Computed values

a-InGaZnO4 (cooling rate 270 K/ps), Zn atom (bonded to 4 O; 3.32 Å from the defect) at an O vacancy holding two H (charge +2; as one H on metal and a hydroxyl; the missing O was bonded to 1 In, 1 Ga and 2 Zn; nearest metals Ga at 1.8 Å, Zn at 2.1 Å, In at 2.3 Å, Zn at 2.5 Å and Zn at 3.3 Å)
functional: r2SCAN
remark: such values missed their lab check; a learned potential made the glass
⁶⁷Zn quadrupolar coupling constant C_Q: 22.5 MHz
quadrupolar asymmetry parameter ηQ: 0.10

methylated amorphous SiO2 (a model of SiOCH), with 2.8 Si-CH3 and 1.4 OH per nm², reaction HCOOH → CH2O2(CH3)* (in which the surface's Si-C bond parts, with what it took from the surface in brackets), 1.45 nm² cell
functional: r²SCAN+rVV10
remark: not checked against measurements; one patch of a glass that a learned potential made; the slab may have a lower form
ΔE_rxn (separated reactants → adsorbed products): -1.18 eV

dissociation of adsorbed COH into adsorbed OH and adsorbed C on the Si-terminated (112) surface of tetragonal MoSi2
functional: harmonic transition-state theory on RPBE//rev-vdW-DF2
remark: the surface itself rearranges
log10 of the reverse rate constant in s⁻¹ at 300 °C, per site at unit coverages: -6.3

Mo(NH)Cl4* rearrangement to Mo(HCl)NCl3* over Mo/N-terminated β-Mo2N(001)
functional: harmonic transition-state theory on rev-vdW-DF2
remark: this method missed its lab check on barriers; no saddle was found on the path
base-10 logarithm of the forward reaction rate constant in s⁻¹ at 200 °C: -1.4
base-10 logarithm of the forward reaction rate constant in s⁻¹ at 300 °C: 1.6
base-10 logarithm of the forward reaction rate constant in s⁻¹ at 400 °C: 3.6

Ru (space group P63/mmc), B diffusing interstitially, along the slowest direction, in the (001) plane
functional: r²SCAN + harmonic transition-state theory
remark: this method missed its lab check on diffusivities
log₁₀[D(100 °C)/(m² s⁻¹)]: -32.3
log₁₀[D(400 °C)/(m² s⁻¹)]: -20.3
log₁₀[D(800 °C)/(m² s⁻¹)]: -14.7
activation energy for diffusion from the Arrhenius slope at 400 °C: 1.99 eV
log10 of the diffusion pre-exponential factor D0 (m²/s) at 400 °C: -5.4

hydroxylated anatase TiO2(001), with 4.7 terminal OH per nm², etch step *Ti + *OH + HF(g) + NH3(g) → *Ti-F + H2O(g) + NH3(g) (HF turning OH into H2O, with NH3 as the proton's relay), 1.28 nm² cell
functional: rev-vdW-DF2//r²SCAN+rVV10
remark: not checked against measurements; the product is barely a minimum
reaction energy before product desorption, relative to the separated reactants: -1.43 eV
total desorption energy of both gaseous products: 1.05 eV

F-terminated Si(100)-(2×1) (one F per dimer atom), C atom (in C5H13AlO; bonded to 3 H and C; one of 2 alike) of reacted AlMe2(OiPr) (turned into C5H13AlFO (with F from the slab, on Si)), surface coverage 0.85 nm⁻²
functional: HSE06 ΔSCF on r²SCAN+rVV10 geometries
remark: not checked against measurements; other products may be lower
carbon 1s core-electron binding energy shift (ΔCEBE) relative to C bonded to 3 H and one C in gaseous (CH3)2AlOCH(CH3)2: 0.52 eV

SiH3(NMe2) adsorbed on β-Si3N4(0001) with 6.0 NH2 and 6.0 NH per nm², non-dissociative adsorption, θ = 0.67 nm⁻²
functional: CCSD(T)-corrected RPA+rSE//r²SCAN+rVV10
remark: not checked against measurements
electronic adsorption energy ΔE_ads, exothermic negative: -0.35 eV

an isolated pair of neutral N and Hf atoms, lowest electronic state found, the interaction energy over the bare nuclei's repulsion
functional: scalar-relativistic r²SCAN
remark: not checked against measurements
ratio of the interatomic potential to the unscreened nuclear Coulomb repulsion at 0.2 Å: 0.221
ratio of the interatomic potential to the unscreened nuclear Coulomb repulsion at 0.25 Å: 0.168
ratio of the interatomic potential to the unscreened nuclear Coulomb repulsion at 0.3 Å: 0.131
ratio of the interatomic potential to the unscreened nuclear Coulomb repulsion at 0.35 Å: 0.103
ratio of the interatomic potential to the unscreened nuclear Coulomb repulsion at 0.4 Å: 0.0807
ratio of the interatomic potential to the unscreened nuclear Coulomb repulsion at 0.45 Å: 0.0642

a-In–Ga–Zn–O with cation ratio In:Ga:Zn = 4:2:3, O atom (bonded to 2 In and 1 Ga at 1.87 to 2.32 Å), defect-free, melt-quenched sample 1
functional: HSE06 on r²SCAN geometries
remark: such values missed their lab check; a learned potential made the glass
¹⁷O C_Q: 5.30 MHz

AlN(0001), with NH2 on three in four of the top Al atoms and NH3 on the rest, reaction N-H* + MoO2(acac)2 → N-MoO2(acac)* + Hacac (MoO2(acac)2 = bis(acetylacetonato)dioxomolybdenum), 1.00 nm² cell, gas at 10 Pa
functional: transition-state theory on ωB97M-V//r²SCAN+rVV10
remark: r2SCAN+rVV10 missed its lab check on sticking probabilities; a higher saddle may lie on the way; an unconfirmed saddle; an upper limit; from a constrained structure, not a true saddle; the polar slab has an unscreened field
base-10 logarithm of the reactive sticking coefficient, 250 °C: -15.9

oxygen vacancy in amorphous In–Zn–O (In:Zn = 2:1), EF at CBM, ½O2 as reference state, 168-atom structure no. 5
functional: r2SCAN
remark: a learned potential made the glass; not checked against measurements; corrected for the glass's own relaxation
formation energy of the most stable site plus percolation barrier for migration, charge +2: 2.16 eV